Q: What does r²SCAN give for the 197Au Mössbauer spectrum of Sc2RuAu (No. 225)?
A: The quadrupole splitting (Au) is 0.00 mm/s.

Task: estimate the r²SCAN result for the 197Au Mössbauer spectrum of Ba2PtAuZn6 (No. 225).
Answer: quadrupole splitting (Au) 0.00 mm/s